Calculations on holes in the valence band of BaAl$_{2}$Ti$_{2}$O$_{8}$ in P-3 with HSE06 + SOC yield a (S²σ/τ)_max at room temperature of 21 ×10¹⁰ W/(m K² s), a (S²σ/τ)_max at T = 600 K of 28 ×10¹⁰ W/(m K² s) and a (S²σ/τ)_max at T = 900 K of 27 ×10¹⁰ W/(m K² s).